InGaZnO4 [P2/m], Ir on Ga's site, with its cations ordered, in its lowest form at each charge
functional: r2SCAN
remark: not checked against measurements
(+/0) CTL above the VBM: 1.39 eV
∂(ε(+1/0) − E_VBM)/∂P: -8 meV/GPa
linear pressure coefficient of E_CBM − ε(+1/0): 27 meV/GPa

hydroxylated α-cristobalite SiO2(101) (4.9 OH/nm², single silanols), etch step (*O)3Zr(OH) + HCl(g) → (*O)3ZrCl + H2O(g) (HCl replacing OH; Zr in place of the reacting Si atom), 1.63 nm² cell
functional: HSE06-D3(BJ)//r2SCAN+rVV10 with a ωB97M-V cluster correction
remark: not checked against measurements; a lower adsorbed state, with the proton already passed, may exist
reactant adsorption energy (negative if bound): -0.36 eV